Computed values

We ran HSE06 on r2SCAN+rVV10 geometries on Mg+Mo co-substituted GaN in the zinc blende structure (cation site fractions: Mg 12.5%, Mo 4.17%) (σ = 0, single SQS configuration, Ga₄₀Mg₆Mo₂N₄₈) (remark: not checked against measurements) and found that its E_VBM − E_VBM(wurtzite), aligned at the anions is 0.18 eV and its CBO with respect to the wurtzite phase (anion-aligned, positive if higher than in wurtzite) is -0.15 eV.
We ran HSE06 on r2SCAN+rVV10 geometries on planar-constrained hexagonal h-GaN with 12.5% of the cations replaced by Ca and 12.5% by Sn (σ = 0, single SQS configuration, Ga₃₆Ca₆Sn₆N₄₈) (remark: not checked against measurements) and found that its E_VBM − E_VBM(wurtzite), aligned at the anions is 0.02 eV and its CBO with respect to the wurtzite phase (anion-aligned, positive if higher than in wurtzite) is 0.12 eV.
When rock-salt ZnO co-doped with 8.33 at.% Li and 8.33 at.% Y (cation basis) (σ = 0, single SQS configuration, Zn₄₀Li₄Y₄O₄₈) is calculated with HSE06 on r2SCAN+rVV10 geometries (remark: not checked against measurements), the E_VBM − E_VBM(wurtzite), aligned at the anions is -0.10 eV and the CBO with respect to the wurtzite phase (anion-aligned, positive if higher than in wurtzite) is 0.35 eV.
We ran HSE06 on r2SCAN+rVV10 geometries on the rock-salt phase of GaN containing 18.8 at.% Ca (cation basis) with a compensating N-site vacancy fraction of 6.25% (σ = 0, single SQS configuration, Ga₃₉Ca₉N₄₅) (remark: not checked against measurements) and found that its E_VBM − E_VBM(wurtzite), aligned at the anions is 0.24 eV and its CBO with respect to the wurtzite phase (anion-aligned, positive if higher than in wurtzite) is 0.79 eV.